First-principles data

crystal; symmetry; case; functional; remark; result
monoclinic HfO2; -; Rh_Hf, net spin 1 μB at charge -2 and 0 μB at charge -3, in a metastable form at charge -3; HSE06; "a lower electronic state was found; such energies were too low in their lab check"; vertical electron photoionization energy of the defect in charge state -3 3.01 eV
β-Si3N4; -; C_Si-H_i associate, net spin 1 μB at charge -2 and 0 μB at charge -3, in a metastable form at charge -3; HISS; "it has rearranged away from the named sites; one charge is never the lowest (negative U); such values missed their lab check"; "vertical electron photoionization energy of the defect in charge state -3 3.71 eV; classical (Franck-Condon) emission energy for radiative hole capture at charge -3 2.92 eV"
α-Al2O3; R-3c; Hf on Al's site, net spin 1 μB at charge 0 and 0 μB at charge -1; DD-r²SCAN; "a lower electronic state was found; such values missed their lab check"; "vertical electron photoionization energy of the defect in charge state -1 4.01 eV; classical (Franck-Condon) emission energy for radiative hole capture at charge -1 6.14 eV"
4H-SiC; -; S_Si, on the quasi-cubic site of Si, net spin 1 μB at charge -1 and 0 μB at charge -2; HSE06; such energies were too low in their lab check; "vertical electron photoionization energy of the defect in charge state -2 0.56 eV; classical (Franck-Condon) emission energy for radiative hole capture at charge -2 2.58 eV"
InGaZnO4; P2/m; W_Ga, with its cations ordered, net spin 0 μB at charge +3 and 1 μB at charge +2; HSE06; such energies were too low in their lab check; "vertical electron photoionization energy of the defect in charge state +2 1.84 eV; classical (Franck-Condon) emission energy for radiative hole capture at charge +2 1.18 eV"
monoclinic ZrO2; P21/c; S on O's site, on the O site with 3 Zr neighbours at a mean 2.09 Å, net spin 0 μB at charge 0 and 1 μB at charge -1; HSE06; such energies were too low in their lab check; vertical electron photoionization energy of the defect in charge state -1 0.99 eV
HfZrO4; Pc; Ga on Hf's site, net spin 0 μB at charge -1 and 1 μB at charge -2; DD-r²SCAN; "one charge is never the lowest (negative U); such values missed their lab check"; vertical electron photoionization energy of the defect in charge state -2 1.94 eV
alpha-quartz SiO2; -; Sn_Si-V_O associate, net spin 0 μB at charge 0 and 1 μB at charge -1; HISS; such values missed their lab check; "vertical electron photoionization energy of the defect in charge state -1 3.46 eV; classical (Franck-Condon) emission energy for radiative hole capture at charge -1 5.52 eV"
wurtzite GaN; P63mc; Pd on Ga's site, net spin 2 μB at charge -1 and 1 μB at charge -2; r2SCAN; "one charge would lose its carrier to a band; such energies were too low in their lab check"; "vertical electron photoionization energy of the defect in charge state -2 0.45 eV; classical (Franck-Condon) emission energy for radiative hole capture at charge -2 1.91 eV"
β-Ga2O3; -; N_i, net spin 1 μB at charge +2 and 2 μB at charge +1, in a metastable form at charge +2; r2SCAN; "the host also self-traps holes; such energies were too low in their lab check"; vertical absorption energy for exciting a valence band electron to the defect at charge +2 2.10 eV
α-Ge; -; Mo_Ge, net spin 2 μB at charge 0 and 1 μB at charge -1; DD-r²SCAN; "the spin is unsure; one charge would lose its carrier to a band; such values missed their lab check"; "vertical electron photoionization energy of the defect in charge state -1 0.06 eV; classical (Franck-Condon) emission energy for radiative hole capture at charge -1 0.64 eV"
diamond cubic Si; Fd-3m; Mn_i, net spin 4 μB at charge +1 and 3 μB at charge 0; HISS; such values missed their lab check; "vertical electron photoionization energy of the defect in charge state 0 0.14 eV; classical (Franck-Condon) emission energy for radiative hole capture at charge 0 1.28 eV"